{"formula": "amorphous InGaZnO4", "case": "Ga atom (bonded to 4 O; 2.97 Å from the defect) at an O vacancy (charge +2; the missing O was bonded to 2 In and 1 Ga; nearest metals Ga at 2.4 Å, In at 2.5 Å, In at 2.5 Å, Ga at 3.0 Å and Zn at 3.1 Å)", "xc": "DFT (r2SCAN)", "remark": "not checked against measurements; a learned potential made the glass; without the cell's charged background, about 0.2 eV higher per unit of positive charge; with the core hole its sign may differ", "initial-state Ga 1s binding-energy shift (relative to its element's mean in the defect-free film) [eV]": 0.03, "initial-state Ga 1s binding-energy shift (relative to the same atom without the defect) [eV]": 0.24}